At the r²SCAN on HSE06 geometries level, a zinc-for-gallium substitution neighboring a lithium interstitial defect in beta-gallium(III) oxide (C2/m, monoclinic) (charge +2, spin 1, on the Ga site with 4 O at a mean 1.84 Å, about Cs symmetry, nucleus: Ga with 4 O at 1.83 to 1.86 Å, 3.25 Å from the atom with the most spin) shows a ⁶⁹Ga quadrupolar coupling constant C_Q of -18.1 MHz and a N↑ − N↓ in the atom's Voronoi cell of -0.005 electrons.